Computed values

U₂Ru₃Ga (R-3m) by r2SCAN meta-GGA → net magnetic moment μ 0.56 μ_B/atom
Ba₂PbTeO₆ (C2/m) by r2SCAN meta-GGA → electron band mass 0.45 m_0